crystal & symmetry & case & functional & maximum distance from Ge to its first-shell neighbors [Å] & mean transverse strain ε$_{trans}$ [%] \\
\hline
GeSi3 & Fmm2 & -1% uniaxial strain along [100] & r²SCAN & 2.428 & 0.215 \\